Simulation summary

When the (100) face of SrAu3Si2 [C2/m] (film 21.9 angstroms in thickness) is calculated with HISS (remark: doubtful: it includes the strain energy of another functional's geometry), the surface energy is 0.9 J/m². We ran AM05 on the (10-10) face of Nb2Ru [P-3m1] (film 11.7 angstroms in thickness) (remark: doubtful: it includes the strain energy of another functional's geometry) and found that its surface energy is 3.0 J/m². We ran DFT (LDA) on the (10-10) surface of UCuGa [P63/mmc] (4.0 Å film) and found that its surface energy is 1.8 J/m². When the (010) surface of CaNi2In2 [C2/m] (9.9 Å film) is calculated with r2SCAN+rVV10, the surface energy is 1.3 J/m². When the (110) face of CoPtNi2Al4 [P4mm] (film 6.1 angstroms in thickness) is calculated with DFT-HSE06 (remark: doubtful: it includes the strain energy of another functional's geometry), the surface energy is 1.6 J/m². When the (110) face of half-Heusler HfRuSb (film 17.7 angstroms in thickness) is calculated with TM (remark: doubtful: it includes the strain energy of another functional's geometry), the surface energy is 1.8 J/m². When the (001) face of Mg3Zr4 [I4/mmm] (film 16.9 angstroms in thickness) is calculated with DFT-PBEsol, the surface energy is 1.0 J/m². We ran DFT-PBEsol on the (11-20) face of MgHfAs2 [R3m] (film 7.6 angstroms in thickness) and found that its surface energy is 1.0 J/m². When the (010) face of HgSbTeI [Cm] (film 4.2 angstroms in thickness) is calculated with DFT (LDA) (remark: doubtful: it includes the strain energy of another functional's geometry), the surface energy is 0.3 J/m². We ran DFT-r2SCAN on the (010) face of Sc2Se3 [P21/m] (film 3.8 angstroms in thickness) and found that its surface energy is 0.5 J/m². We ran r2SCAN+SOC on the (11-20) face of Nb4B2SnGe [P-6m2] (film 6.5 angstroms in thickness) (remark: doubtful: it includes the strain energy of another functional's geometry) and found that its surface energy is 2.5 J/m². When the (100) face of Ta5Pt [Cmmm] (film 10.0 angstroms in thickness) is calculated with r2SCAN+SOC (remark: doubtful: it includes the strain energy of another functional's geometry), the surface energy is 3.0 J/m². When the (101) face of La3W2N6 [I4/mmm] (film 3.9 angstroms in thickness) is calculated with r2SCAN+SOC (remark: doubtful: it includes the strain energy of another functional's geometry), the surface energy is 1.4 J/m². When the (11-20) surface of PtNi2Cu3 [P-6m2] (7.7 Å film) is calculated with DFT-HSE06 (remark: doubtful: it includes the strain energy of another functional's geometry), the surface energy is 1.0 J/m². We ran DFT-HSE06 on the (001) face of BeTlBr3 [C2/m] (film 5.4 angstroms in thickness) and found that its surface energy is 0.0 J/m². When the (10-10) face of MgCd2Se3 [P-3m1] (film 6.8 angstroms in thickness) is calculated with PET-OMAD-S (machine-learned potential), the surface energy is 0.6 J/m². We ran rev-vdW-DF2 on the (0001) surface of BaPb3 [R-3m] (5.7 Å film) (remark: doubtful: it includes the strain energy of another functional's geometry) and found that its surface energy is 0.5 J/m². We ran DFT (LDA) on the (10-10) face of Ti2Si [P63/mmc] (film 7.6 angstroms in thickness) (remark: doubtful: it includes the strain energy of another functional's geometry) and found that its surface energy is 2.7 J/m². We ran MACE-MPA-0 (machine-learned potential) on the (001) face of ScPdGa [Pnma] (film 11.2 angstroms in thickness) and found that its surface energy is 1.5 J/m². We ran SevenNet-0 (machine-learned potential) on the (110) face of HfRu2Ge [Fm-3m] (film 6.6 angstroms in thickness) and found that its surface energy is 1.5 J/m². When the (11-20) face of Ba2NiGe [R3m] (film 4.3 angstroms in thickness) is calculated with WC (remark: doubtful: it includes the strain energy of another functional's geometry), the surface energy is 0.7 J/m². When the (010) face of Y2Rh2Zn [Immm] (film 11.6 angstroms in thickness) is calculated with PET-OMat-S (machine-learned potential), the surface energy is 1.3 J/m². We ran SevenNet-l3i5 (machine-learned potential) on the (11-20) surface of RhCo3Ni2 [P3m1] (6.3 Å film) and found that its surface energy is 2.5 J/m². When the (001) face of PtSbTe [P213] (film 9.8 angstroms in thickness) is calculated with rMS-RPBEl (remark: doubtful: it includes the strain energy of another functional's geometry), the surface energy is 0.4 J/m².